First-principles data

compound, space group, theory, result
BaCu2Au9, I41/amd, r²SCAN, permittivity at 633 nm (ε1) -10; permittivity at 633 nm (ε2) 8.5
SrGe₂O₅, Cmce, r²SCAN, gap slope with pressure 46.3 meV/GPa; computed gap slope with log volume -5.43 eV; computed least direct gap slope with log volume -5.43 eV; hydrostatic bulk modulus 117 GPa